ordered LiMg$_{0.5}$Zn$_{0.5}$As [P-4m2, tetragonal]; HSE12s; calculated band gap E$_g$: 1.80 eV
Mg$_2$GaPN$_4$ [Pmn2$_1$, orthorhombic], -0.8% isotropic strain within the (001) plane; M05; calculated band gap E$_g$: 5.38 eV
VMnAl2 [F-43m], -3% uniaxial strain along [110]; optB86b-vdW (remark: doubtful); calculated band gap E$_g$: 0.17 eV
Nb$_4$Mo [I4/m, tetragonal], ε$_{biax}$ = +1% in the (001) plane, all other strains zero; HSE06 hybrid DFT; calculated band gap E$_g$: 0.00 eV
Lu$_3$GeS$_2$ [P-3m1, trigonal]; WC; calculated band gap E$_g$: 0.00 eV
Cu2ZnTiS2Se2 [Fmm2]; HSE06 hybrid DFT; calculated band gap E$_g$: 1.35 eV
strontium orthogermanate (Sr$_2$GeO$_4$) [P2$_1$/m, monoclinic]; HSE06 hybrid DFT; calculated band gap E$_g$: 5.38 eV
Co2RuSi2 [I4/mmm], +1% biaxial strain in the (001) plane; HSE06 hybrid DFT; calculated band gap E$_g$: 0.00 eV
Rb$_2$HfBr$_4$I$_2$ [C2/m, monoclinic]; HISS; calculated band gap E$_g$: 4.32 eV
ordered CaSi$_{0.5}$Ge$_{0.5}$O$_3$ [Pmc2$_1$, orthorhombic]; PBE0; calculated band gap E$_g$: 6.51 eV
In3Ga4P7 [R3m], on the lattice of In3Ga4As7; r2SCAN meta-GGA; calculated band gap E$_g$: 0.59 eV
gamma-indium(II) selenide [R3m, rhombohedral], -2% [1-100] uniaxial strain; GW (G0W0 from HSE06); calculated band gap E$_g$: 1.72 eV [experiment: unstrained InSe (rhombohedral, R3m): band gap = 1.32 eV (indirect)]
IrGaGe [F-43m, cubic], at the lattice parameters of CoGaGe; SCAN; calculated band gap E$_g$: 0.00 eV
ordered AgCl$_{0.75}$Br$_{0.25}$ [I-42m, tetragonal], +0.75% [001] uniaxial strain; r2SCAN meta-GGA; calculated band gap E$_g$: 1.61 eV
ordered Ga$_2$S$_2$Te$_{0.5}$Se$_{0.5}$ [Imm2, orthorhombic]; DFT-LDA; calculated band gap E$_g$: 1.83 eV
GeSO [Cm]; DFT-LDA; calculated band gap E$_g$: 0.87 eV
AgGaSnS$_4$ [I-4, tetragonal]; vdW-DF-cx; calculated band gap E$_g$: 1.41 eV
SrBa$_2$PbTeSe$_3$ [Pm, monoclinic]; r2SCAN meta-GGA; calculated band gap E$_g$: 2.46 eV
ThOsH$_6$ [R-3m, rhombohedral]; r2SCAN meta-GGA; calculated band gap E$_g$: 2.42 eV
fluorite-type PtSn2 [Fm-3m]; DFT-LDA; calculated band gap E$_g$: 0.00 eV
KYF4 [P4/mmm]; HSE06 hybrid DFT; calculated band gap E$_g$: 8.68 eV
ordered Mg$_{0.25}$Hg$_{0.25}$Zn$_{0.5}$Se [P-4m2, tetragonal]; HSE06 hybrid DFT; calculated band gap E$_g$: 1.66 eV
ScZrRhCu [F-43m], +0.75% biaxial strain in the (001) plane; HSE06 hybrid DFT; calculated band gap E$_g$: 0.00 eV
InMoO$_4$F [C2/m, monoclinic], -3% [001] uniaxial strain; DD-r²SCANH; calculated band gap E$_g$: 7.38 eV
TaWSe$_3$S [Pm, monoclinic], ε$_{biax}$ = +1.5% in the (001) plane, all other strains zero; DFT-LDA; calculated band gap E$_g$: 0.00 eV
CGe$_2$Si$_7$ [R3m, rhombohedral]; r²SCAN+rVV10; calculated band gap E$_g$: 0.00 eV
VNb$_2$N$_3$ [Cm, monoclinic]; HSE06 hybrid DFT; calculated band gap E$_g$: 0.00 eV
ordered Zr$_{0.5}$Ti$_{0.5}$Te$_2$ [P2/m, monoclinic], +5.4% [010]/[100] shear strain; rVV10; calculated band gap E$_g$: 0.00 eV
MoW3O12 [Pm], +0.8% biaxial strain in the (001) plane; SCAN; calculated band gap E$_g$: 1.44 eV
Zn$_3$S$_2$Te [P3m1, trigonal], -1.5% isotropic strain within the (0001) plane; HSE06 hybrid DFT; calculated band gap E$_g$: 1.20 eV
FrK4Br5 [Immm], +1.2% uniaxial strain along [010]; DFT (PBEsol); calculated band gap E$_g$: 3.97 eV
aluminium nitride (AlN) [P4$_2$/mnm, tetragonal], +1% isotropic strain within the (110) plane; DFT-LDA; calculated band gap E$_g$: 4.02 eV [experiment: unstrained AlN (wurtzite, P63mc): band gap = 6.28 eV (300 K)]